Calculated properties

monoclinic hafnium oxide, Ti_Hf-Zr_Hf, charge -2, spin 1, about C1 symmetry, nucleus: Ti with 7 O at 2.14 to 2.34 Å, part of the defect and with the most spin | DD-PBE0 on HSE06 geometries | atomic spin population (Voronoi partitioning) 1.595 electrons